Computed values

Q: What does r2SCAN+rVV10 give for NpK2I6 [R-3]?
A: The m* of holes parallel to the (001) plane is 9.6 mₑ and the hole effective mass along c is 9.4 mₑ.

Task: estimate the r2SCAN result for LaSeO4F [C2/m].
Answer: hole effective mass perpendicular to the ab plane 3.6 mₑ, hole effective mass along the a axis 12 mₑ and hole effective mass along b 39 mₑ

Task: estimate the r2SCAN+rVV10 result for SnH3SBr3 [Pmc21].
Answer: hole effective mass along the a axis 0.10 mₑ, hole effective mass along c 0.21 mₑ and hole effective mass along b 0.26 mₑ

Q: What does r2SCAN+rVV10 give for AgLiTeCl6 [P-31c]?
A: The m* of holes parallel to the (001) plane is 2.0 mₑ and the hole effective mass along c is 1.4 mₑ.

Q: What does r2SCAN+U give for Na2MnC2O6 [R-3]?
A: The m* of holes parallel to the (001) plane is 3.4 mₑ and the hole effective mass along c is 10 mₑ.

Task: estimate the r2SCAN result for Ag4KF7 [Cm].
Answer: hole effective mass along a direction 24° from [101] 4.8 mₑ, hole effective mass along a direction 4° from [10−1] 7.2 mₑ and hole effective mass along b 15 mₑ

Q: What does r2SCAN+rVV10 give for NH4LuCl4 [C2/c]?
A: The hole effective mass along a direction 2° from [10−1] is 1.8 mₑ, the hole effective mass along b is 5.4 mₑ and the mh* (21° from c*) is 14 mₑ.

Task: estimate the r2SCAN+rVV10 result for C9H13N5O6 [P-1].
Answer: mh at 8° to [100] 3.1 mₑ and hole mass 6° off the c-axis 9.2 mₑ

Q: What does r2SCAN+rVV10 give for BiTlRa [P3m1]?
A: The m* of holes parallel to the (001) plane is 0.43 mₑ and the hole effective mass along c is 0.40 mₑ.

Q: What does r2SCAN give for Cu2CaF9 [P321]?
A: The m* of holes parallel to the (001) plane is 14 mₑ.

Q: What does r2SCAN+rVV10 give for Na2CsTeCl [Cmcm]?
A: The hole effective mass along the a axis is 0.53 mₑ and the hole effective mass along c is 2.7 mₑ.

Task: estimate the r2SCAN+U result for URb2Cl5 [Pnma].
Answer: hole effective mass along b 27 mₑ

Task: estimate the r2SCAN+rVV10 result for ZnBaOTe [P63mc].
Answer: m* of holes parallel to the (001) plane 0.55 mₑ and hole effective mass along c 3.8 mₑ

Q: What does r2SCAN+U give for SnMn2F6 [P-31m]?
A: The m* of holes parallel to the (001) plane is 7.8 mₑ and the hole effective mass along c is 6.0 mₑ.

Q: What does r2SCAN+U give for W2TiMnLi4O12 [P1]?
A: The hole effective mass along a direction 8° from [011] is 6.5 mₑ, the hole effective mass along a direction 13° from [01−1] is 11 mₑ and the mh* (9° from a*) is 14 mₑ.

Task: estimate the r2SCAN+U result for MnBF5 [C2/c].
Answer: hole mass 2° off the c-axis 3.3 mₑ and hole effective mass along b 48 mₑ

Task: estimate the r2SCAN+rVV10 result for NO2OsF6 [Cmmm].
Answer: hole effective mass along b 21 mₑ

Q: What does r2SCAN+rVV10 give for In2HgTeS3 [P1]?
A: The hole effective mass along a direction 4° from [11−1] is 0.22 mₑ, the hole effective mass along a direction 15° from [111] is 1.3 mₑ and the hole effective mass along a direction 12° from [1−10] is 3.0 mₑ.

Q: What does r2SCAN give for ThGeO4 [I41/amd]?
A: The m* of holes parallel to the (001) plane is 0.76 mₑ and the hole effective mass along c is 20 mₑ.

Q: What does r2SCAN+rVV10 give for C16H14N2O [P-1]?
A: The mh* (7° from c*) is 9.8 mₑ, the mh* (18° from a*) is 14 mₑ and the mh* (17° from b) is 34 mₑ.

Q: What does r2SCAN give for NpNa2CsO5 [Immm]?
A: The hole effective mass along b is 1.3 mₑ, the hole effective mass along c is 2.5 mₑ and the hole effective mass along the a axis is 2.7 mₑ.

Task: estimate the r2SCAN+rVV10 result for Li3Pm2DyTe6 [C2/m].
Answer: hole effective mass perpendicular to the ab plane 0.24 mₑ, hole effective mass along b 1.4 mₑ and hole effective mass along the a axis 1.4 mₑ

Q: What does r2SCAN+rVV10 give for ZnPbBr4 [I41/amd]?
A: The m* of holes parallel to the (001) plane is 0.79 mₑ and the hole effective mass along c is 10 mₑ.

Q: What does r2SCAN+rVV10 give for ThAg2Rb2Se4 [C2/m]?
A: The hole effective mass along b is 0.36 mₑ, the hole effective mass along the a axis is 2.3 mₑ and the hole effective mass perpendicular to the ab plane is 35 mₑ.

Task: estimate the r2SCAN result for IrTlF6 [R-3].
Answer: m* of holes parallel to the (001) plane 9.6 mₑ and hole effective mass along c 7.6 mₑ

Task: estimate the r2SCAN result for Na3Sc3ZrSe8 [R-3m].
Answer: m* of holes parallel to the (001) plane 0.38 mₑ and hole effective mass along c 7.5 mₑ

Task: estimate the r2SCAN+U result for CrAl3Ca4SiBO14 [P1].
Answer: mh at 2° to [100] 5.0 mₑ

Task: estimate the r2SCAN+rVV10 result for Tl2Mg2US6 [C2/m].
Answer: hole mass 3° off the c-axis 0.80 mₑ, hole effective mass along b 3.6 mₑ and mh* (3° from a*) 4.0 mₑ

Q: What does r2SCAN+rVV10 give for Rb12O5F2 [C2/m]?
A: The hole effective mass along b is 4.8 mₑ and the mh at 3° to [100] is 5.4 mₑ.

Q: What does r2SCAN give for ZnNa2SbH [P21/m]?
A: The hole effective mass along b is 0.45 mₑ, the mh* (6° from c*) is 0.77 mₑ and the mh at 6° to [100] is 2.1 mₑ.

Q: What does r2SCAN+rVV10 give for Sr2GeSe4 [P21]?
A: The hole effective mass along b is 0.34 mₑ, the mh* (3° from a*) is 2.8 mₑ and the hole mass 3° off the c-axis is 5.2 mₑ.

Q: What does r2SCAN give for AgBaF5 [P-1]?
A: The hole effective mass along a direction 6° from [01−1] is 1.6 mₑ and the mh at 6° to [100] is 14 mₑ.